Computed values

elementary step HCOOH* → HCO* + OH* over Ru(0001) in the presence of 9.8 preadsorbed CO species per nm², periodic surface cell of 1.02 square nanometres; optB88-vdW//rev-vdW-DF2 (remark: the same calculation in rev-vdW-DF2 missed its lab check on clean surfaces' barriers; the barrier may be too high, as the path starts above the reactants' lowest state; any barrier to entering the layer is left out); apparent activation energy relative to the gas-phase reactant -0.14 eV
reaction N2* → 2 N* on Si-terminated hexagonal MoSi2(10-11); RPBE//rev-vdW-DF2; apparent activation energy relative to the gas-phase reactant 1.44 eV
the reaction Al(CH3)Cl2* → Al(CH3)Cl* + Cl* on Ni(111); r²SCAN+rVV10//rev-vdW-DF2 (remark: the same calculation in rev-vdW-DF2 missed its lab check); apparent activation energy relative to the gas-phase reactant -2.11 eV
surface reaction SiCl<sub>2</sub>I<sub>2</sub>(ads) → SiCl<sub>2</sub>I(ads) + I(ads) on C49-TiSi<sub>2</sub>(021) with Si termination (lattice parameters a < c < b); RPBE//rev-vdW-DF2; apparent activation energy relative to the gas-phase reactant 0.43 eV
SiH<sub>2</sub>F<sub>2</sub>* dissociation to SiH<sub>2</sub>F* + F* at the (111) surface of iridium; r²SCAN+rVV10//rev-vdW-DF2 (remark: the same calculation in rev-vdW-DF2 missed its lab check; it probably has a faster way to split; only an estimate, as no saddle converged; a reactant or product has no intact minimum); apparent activation energy relative to the gas-phase reactant -0.25 eV
HCOOH* → COOH* + H* on Mo(110) precovered with 5.3 Cl/nm², periodic surface cell of 1.12 square nanometres; RPBE//rev-vdW-DF2 (remark: the barrier may be too high, as the path starts above the reactants' lowest state; the layer rearranges into a higher form than its reference, and a lower one may exist; any barrier to entering the layer is left out); apparent activation energy relative to the gas-phase reactant 0.29 eV
reaction RhCp(CO)2* → Rh(cyclo[CCHCHCHCH])(CO)2* + H* on Rh(111) precovered with 1.3 (Cp) per nm², periodic surface cell of 1.57 square nanometres; r²SCAN+rVV10//rev-vdW-DF2 (remark: the same calculation in rev-vdW-DF2 missed its lab check on clean surfaces' barriers; the barrier may be too high, as the path starts above the reactants' lowest state; the slab's lower magnetic state isn't used); apparent activation energy relative to the gas-phase reactant -3.16 eV
NiAl(110), Al/Ni-terminated: C<sub>2</sub>H<sub>6</sub>* → 2 CH<sub>3</sub>*; RPBE//rev-vdW-DF2 (remark: the surface itself rearranges); apparent activation energy relative to the gas-phase reactant 3.18 eV
the reaction SiH4* → SiH3* + H* on Si-terminated MnP-type RhSi(011) (axes b < a < c); RPBE//rev-vdW-DF2; apparent activation energy relative to the gas-phase reactant 0.19 eV
fragmentation of surface-bound [Al(CH<sub>3</sub>CH(CH<sub>2</sub>)CH<sub>3</sub>)2(acac)] into Al(CH<sub>3</sub>CH(CH<sub>2</sub>)CH<sub>3</sub>)2 and acac adsorbates on the aluminum/scandium-terminated (111) facet of Al<sub>3</sub>Sc, acac: acetylacetonate; RPBE//rev-vdW-DF2 (remark: DFT didn't follow the whole path); apparent activation energy relative to the gas-phase reactant 1.32 eV
the reaction C2H6* → 2 CH3* on Al/Co-terminated CoAl(110); RPBE//rev-vdW-DF2 (remark: only an estimate, as no saddle converged); apparent activation energy relative to the gas-phase reactant 3.02 eV
reaction Cu(acac)2* → Cu(acac)* + acac* on Al-terminated θ-CuAl2(001) precovered with 5.5 CH3 per nm², 1.83 nm² cell, acac: acetylacetonate; rev-vdW-DF2 (remark: this method missed its lab check on clean surfaces' barriers; the saddle has no imaginary mode on a rigid slab; the surface itself rearranges; the layer rearranges into a higher form than its reference, and a lower one may exist); apparent activation energy relative to the gas-phase reactant -2.90 eV
formation of cyclo[CCHCHCHCHCH]* and H* from C<sub>6</sub>H<sub>6</sub>* on the (0001) surface of Co; RPBE//rev-vdW-DF2; apparent activation energy relative to the gas-phase reactant 1.33 eV
dissociation of SiI<sub>3</sub>OC(CH<sub>3</sub>)(CHC(CH<sub>3</sub>)(O))* into acac* and SiI<sub>3</sub>* on Si-terminated PtSi(011) (b < a < c setting), acac: acetylacetonate; rev-vdW-DF2 (remark: this method missed its lab check; only an estimate, as no saddle converged); apparent activation energy relative to the gas-phase reactant -1.61 eV
the reaction SiCl3CH3* → CH3* + SiCl3* on Si-terminated IrSi(011) (axes b < a < c); RPBE//rev-vdW-DF2 (remark: only an estimate, as no saddle converged); apparent activation energy relative to the gas-phase reactant 1.91 eV